First-principles data

Task: estimate the r²SCAN result for an O atom (bonded to 2 In, 1 Ga and 1 Zn; 3.68 Å from the defect) at an O vacancy (charge 0; the missing O was bonded to 1 In and 2 Ga; nearest metals In at 1.6 Å, Ga at 1.8 Å, Ga at 2.1 Å, In at 2.9 Å and In at 3.6 Å) in amorphous In-Ga-Zn oxide (In:Ga:Zn = 2:3:1) (remark: such values missed their lab check; a learned potential made the glass).
Answer: quadrupole coupling C_Q of ¹⁷O 3.26 MHz and field-gradient asymmetry η 0.38

Task: estimate the LAK on r2SCAN geometries result for an O atom (bonded to 2 Ga at 1.79 to 1.80 Å) in amorphous indium-gallium oxide (1:2 In:Ga) (quenched, defect-free, sample ID 8) (remark: such values missed their lab check; a learned potential made the glass; the sign means little, as η is near 1).
Answer: quadrupole coupling C_Q of ¹⁷O 4.43 MHz

Q: What does HSE06 on r2SCAN geometries give for an O atom (bonded to 4 Zn; to 5 Zn without the defect; 3.14 Å from the defect) at interstitial H (charge +1; as a hydroxyl; nearest metals Zn at 2.3 Å, Zn at 2.3 Å, Zn at 2.4 Å, Zn at 2.6 Å and Zn at 2.9 Å) in amorphous gallium-zinc oxide (1:5 Ga:Zn) (remark: such values missed their lab check; a learned potential made the glass)?
A: The quadrupole coupling C_Q of ¹⁷O is -2.90 MHz.

Task: estimate the r²SCAN result for an O atom (bonded to 1 Ga and 3 Zn; 3.28 Å from the defect) at an O vacancy (charge +2; the missing O was bonded to 1 Ga and 2 Zn; nearest metals Zn at 1.8 Å, Ga at 1.9 Å, Zn at 2.2 Å, Ga at 3.1 Å and Zn at 3.4 Å) in amorphous gallium-zinc oxide (1:2 Ga:Zn) (remark: such values missed their lab check; a learned potential made the glass; includes a lasting rearrangement of the glass).
Answer: quadrupole coupling C_Q of ¹⁷O 1.50 MHz and field-gradient asymmetry η 0.39

Task: estimate the r2SCAN with semicore states result for an O atom (bonded to 2 Ga and 1 Zn at 1.82 to 1.92 Å) in amorphous Ga-Zn oxide (Ga:Zn = 5:1) (defect-free, quenched sample 5) (remark: such values missed their lab check; a learned potential made the glass).
Answer: quadrupole coupling C_Q of ¹⁷O 5.73 MHz

Q: What does HSE06 on r2SCAN geometries give for an O atom (bonded to 2 In and 2 Zn; 3.19 Å from the defect) at an O vacancy holding one H (charge -1; as H on metal; the missing O was bonded to 2 In and 1 Ga; nearest metals In at 1.8 Å, In at 1.8 Å, Ga at 2.1 Å, In at 3.1 Å and Ga at 3.2 Å) in non-crystalline In–Ga–Zn oxide with [In]:[Ga]:[Zn] = 4:2:3 (remark: such values missed their lab check; a learned potential made the glass; it may ionize in a larger cell; metals trap two of the electrons, and in HSE06 such forms are almost never as stable as charge +1)?
A: The quadrupole coupling C_Q of ¹⁷O is -4.60 MHz.

Task: estimate the LAK on r2SCAN geometries result for an O atom (bonded to 4 In; to 3 In and 1 Ga without the defect; 3.02 Å from the defect) at an O vacancy (charge 0; the missing O was bonded to 3 In and 1 Ga; nearest metals In at 1.5 Å, In at 2.4 Å, Ga at 2.5 Å, In at 2.6 Å and In at 2.8 Å) in amorphous indium-gallium oxide (3:1 In:Ga) (remark: such values missed their lab check; a learned potential made the glass; it may ionize in a larger cell; includes a lasting rearrangement of the glass; the sign means little, as η is near 1).
Answer: quadrupole coupling C_Q of ¹⁷O -2.11 MHz

Q: What does LAK on r2SCAN geometries give for an O atom (bonded to 4 Zn; 3.63 Å from the defect) at an O vacancy (charge +2; the missing O was bonded to 4 Zn; nearest metals Zn at 2.0 Å, Zn at 2.1 Å, Zn at 2.3 Å, Zn at 2.5 Å and Zn at 3.3 Å) in amorphous indium-zinc oxide (1:5 In:Zn) (remark: such values missed their lab check; a learned potential made the glass; includes a lasting rearrangement of the glass)?
A: The quadrupole coupling C_Q of ¹⁷O is -2.55 MHz.

Q: What does LAK on r2SCAN geometries give for an O atom (bonded to 2 Ga and 1 Zn; 3.01 Å from the defect) at an O vacancy holding two H (charge +2; as one H on metal and a hydroxyl; the missing O was bonded to 1 In, 1 Ga and 1 Zn; nearest metals Zn at 1.9 Å, Ga at 2.1 Å, In at 2.9 Å, Ga at 3.3 Å and Ga at 3.3 Å) in non-crystalline In–Ga–Zn oxide with [In]:[Ga]:[Zn] = 1:2:1 (remark: such values missed their lab check; a learned potential made the glass)?
A: The quadrupole coupling C_Q of ¹⁷O is 4.79 MHz.

Task: estimate the HSE06 on r2SCAN geometries result for an O atom (bonded to 2 Ga and 1 Zn; 3.23 Å from the defect) at an O vacancy (charge +2; the missing O was bonded to 2 Ga and 1 Zn; nearest metals Ga at 3.0 Å, Zn at 3.0 Å, Ga at 3.0 Å, Ga at 3.0 Å and Ga at 3.7 Å) in amorphous gallium-zinc oxide (1:1 Ga:Zn) (remark: such values missed their lab check; a learned potential made the glass; includes a lasting rearrangement of the glass).
Answer: quadrupole coupling C_Q of ¹⁷O 5.35 MHz

Task: estimate the HSE06 on r2SCAN geometries result for an O atom (bonded to 4 Ga; 2.80 Å from the defect) at interstitial H (charge -1; as a hydroxyl; nearest metals Ga at 2.3 Å, Ga at 2.7 Å, Ga at 2.7 Å, Ga at 2.7 Å and In at 2.8 Å) in amorphous indium-gallium oxide (1:5 In:Ga) (remark: such values missed their lab check; a learned potential made the glass; metals trap two of the electrons, and in HSE06 such forms are almost never as stable as charge +1; includes a lasting rearrangement of the glass).
Answer: quadrupole coupling C_Q of ¹⁷O -2.44 MHz

Q: What does r²SCAN give for an O atom (bonded to 4 In; to 3 In without the defect; 2.41 Å from the defect) at an O vacancy holding one H (charge -1; as H on metal; the missing O was bonded to 2 In and 1 Ga; nearest metals In at 1.6 Å, Ga at 1.8 Å, In at 2.2 Å, In at 3.5 Å and In at 3.5 Å) in amorphous indium-gallium oxide (2:1 In:Ga) (remark: such values missed their lab check; a learned potential made the glass; it may ionize in a larger cell; metals trap two of the electrons, and in HSE06 such forms are almost never as stable as charge +1)?
A: The quadrupole coupling C_Q of ¹⁷O is -2.00 MHz and the field-gradient asymmetry η is 0.07.

Q: What does r²SCAN give for an O atom (bonded to 3 In and 1 Zn; 2.85 Å from the defect) at an O vacancy with one H 2.4 Å away (charge -1; as H on metal; the missing O was bonded to 3 In and 1 Ga; the metals nearest to the vacant site are Ga at 1.4 Å, In at 1.9 Å, In at 2.1 Å, In at 2.5 Å and Ga at 3.4 Å) in InGaZnO4 in the amorphous state (remark: such values missed their lab check; a learned potential made the glass; it may ionize in a larger cell; metals trap two of the electrons, and in HSE06 such forms are almost never as stable as charge +1)?
A: The quadrupole coupling C_Q of ¹⁷O is 3.47 MHz and the field-gradient asymmetry η is 0.23.

Task: estimate the r²SCAN result for an O atom (bonded to 1 In and 2 Ga; 3.93 Å from the defect) at an O vacancy (charge +2; the missing O was bonded to 2 In and 1 Ga; nearest metals Ga at 2.1 Å, In at 2.2 Å, In at 2.3 Å, In at 3.1 Å and Zn at 3.4 Å) in amorphous In-Ga-Zn oxide (In:Ga:Zn = 3:1:1) (remark: such values missed their lab check; a learned potential made the glass).
Answer: quadrupole coupling C_Q of ¹⁷O 4.63 MHz and field-gradient asymmetry η 0.06

Task: estimate the LAK on r2SCAN geometries result for an O atom (bonded to 2 Ga and 1 Zn; 3.23 Å from the defect) at an O vacancy with one H 2.2 Å away (charge -1; as H on metal; the missing O was bonded to 2 Ga and 1 Zn; the metals nearest to the vacant site are Ga at 1.2 Å, Zn at 1.9 Å, Ga at 2.4 Å, Ga at 2.7 Å and Zn at 3.1 Å) in amorphous gallium-zinc oxide (2:1 Ga:Zn) (remark: such values missed their lab check; a learned potential made the glass; metals trap two of the electrons).
Answer: quadrupole coupling C_Q of ¹⁷O 4.67 MHz

Task: estimate the r²SCAN result for an O atom (bonded to 2 In, 1 Ga and 1 Zn; 2.83 Å from the defect) at an O vacancy holding one H (charge +1; as H on metal; the missing O was bonded to 2 In and 1 Ga; nearest metals In at 2.1 Å, In at 2.3 Å, Ga at 2.7 Å, Zn at 3.0 Å and Ga at 3.2 Å) in amorphous In-Ga-Zn oxide (In:Ga:Zn = 2:1:3) (remark: such values missed their lab check; a learned potential made the glass; includes a lasting rearrangement of the glass).
Answer: quadrupole coupling C_Q of ¹⁷O -3.38 MHz and field-gradient asymmetry η 0.11

Q: What does HSE06 on r2SCAN geometries give for an O atom (bonded to 3 Ga; 2.44 Å from the defect) at an O vacancy with one H 2.6 Å away (charge -1; as H on metal; the missing O was bonded to 4 Ga; the metals nearest to the vacant site are Ga at 1.5 Å, Ga at 1.8 Å, Ga at 2.3 Å, Ga at 2.3 Å and Ga at 3.3 Å) in Ga2O3 in the amorphous state (remark: such values missed their lab check; a learned potential made the glass; metals trap two of the electrons)?
A: The quadrupole coupling C_Q of ¹⁷O is 7.59 MHz.

Q: What does LAK on r2SCAN geometries give for an O atom (bonded to 1 In, 1 Ga and 1 Zn; 3.28 Å from the defect) at an O vacancy holding two H (charge +2; as one H on metal and a hydroxyl; the missing O was bonded to 1 In, 1 Ga and 1 Zn; nearest metals Zn at 1.9 Å, Ga at 1.9 Å, In at 2.3 Å, Ga at 3.3 Å and In at 3.7 Å) in non-crystalline In–Ga–Zn oxide with [In]:[Ga]:[Zn] = 3:2:1 (remark: such values missed their lab check; a learned potential made the glass)?
A: The quadrupole coupling C_Q of ¹⁷O is -3.22 MHz.

Task: estimate the HSE06 on r2SCAN geometries result for an O atom (bonded to 2 Ga and 1 Zn; to 3 Ga without the defect; 2.97 Å from the defect) at interstitial H (charge -1; as a hydroxyl; nearest metals Ga at 2.5 Å, Ga at 2.5 Å, Ga at 2.7 Å, Ga at 2.9 Å and Zn at 2.9 Å) in non-crystalline In–Ga–Zn oxide with [In]:[Ga]:[Zn] = 1:4:1 (remark: such values missed their lab check; a learned potential made the glass; metals trap two of the electrons, and in HSE06 such forms are almost never as stable as charge +1; includes a lasting rearrangement of the glass).
Answer: quadrupole coupling C_Q of ¹⁷O 6.94 MHz

Task: estimate the r²SCAN result for an O atom (neighbours Ga at 1.82 Å (which has 4 O), Zn at 1.91 Å (4 O), Zn at 1.94 Å (4 O); 2.64 Å from the defect) at interstitial H (charge -1; as H on metal; nearest metals Zn at 1.6 Å, Ga at 1.9 Å, Ga at 2.7 Å, Zn at 2.7 Å and Zn at 3.6 Å) in non-crystalline In–Ga–Zn oxide with [In]:[Ga]:[Zn] = 1:3:2 (remark: such values missed their lab check; a learned potential made the glass; usually not the lowest form at this charge).
Answer: quadrupole coupling C_Q of ¹⁷O 5.08 MHz and field-gradient asymmetry η 0.81

Q: What does LAK on r2SCAN geometries give for an O atom (bonded to 3 In and 1 Ga; 2.98 Å from the defect) at interstitial H (charge -1; as H on metal; nearest metals Ga at 1.7 Å, In at 1.8 Å, Ga at 2.7 Å, In at 3.1 Å and Ga at 3.3 Å) in amorphous indium-gallium oxide (1:1 In:Ga) (remark: such values missed their lab check; a learned potential made the glass; usually not the lowest form at this charge; includes a lasting rearrangement of the glass)?
A: The quadrupole coupling C_Q of ¹⁷O is 1.84 MHz.

Task: estimate the LAK on r2SCAN geometries result for an O atom (bonded to 2 In and 2 Zn; 3.11 Å from the defect) at an O vacancy holding one H (charge -1; as H on metal; the missing O was bonded to 4 Zn; nearest metals Zn at 1.6 Å, Zn at 1.6 Å, Zn at 1.8 Å, Zn at 2.1 Å and Zn at 3.3 Å) in amorphous indium-zinc oxide (1:2 In:Zn) (remark: such values missed their lab check; a learned potential made the glass; it may ionize in a larger cell; metals trap two of the electrons, and in HSE06 such forms are almost never as stable as charge +1).
Answer: quadrupole coupling C_Q of ¹⁷O -1.94 MHz

Q: What does HSE06 on r2SCAN geometries give for an O atom (bonded to 4 In; 3.46 Å from the defect) at an O vacancy holding one H (charge -1; as H on metal; the missing O was bonded to 2 In, 1 Ga and 1 Zn; nearest metals Ga at 1.8 Å, In at 2.1 Å, In at 2.2 Å, Zn at 2.2 Å and In at 3.5 Å) in non-crystalline In–Ga–Zn oxide with [In]:[Ga]:[Zn] = 5:1:3 (remark: such values missed their lab check; a learned potential made the glass; it may ionize in a larger cell; metals trap two of the electrons, and in HSE06 such forms are almost never as stable as charge +1)?
A: The quadrupole coupling C_Q of ¹⁷O is -2.23 MHz.

Q: What does HSE06 on r2SCAN geometries give for an O atom (of a hydroxyl; neighbours Zn at 2.02 Å (which has 4 O), Zn at 2.09 Å (4 O), In at 2.33 Å (6 O); H at 0.967 Å; 0.97 Å from the defect) at interstitial H (charge +1; as a hydroxyl; nearest metals Zn at 2.4 Å, Zn at 2.5 Å, Zn at 2.5 Å, In at 2.8 Å and Zn at 2.9 Å) in amorphous indium-zinc oxide (2:1 In:Zn) (remark: such values missed their lab check; a learned potential made the glass)?
A: The quadrupole coupling C_Q of ¹⁷O is -7.23 MHz and the field-gradient asymmetry η is 0.17.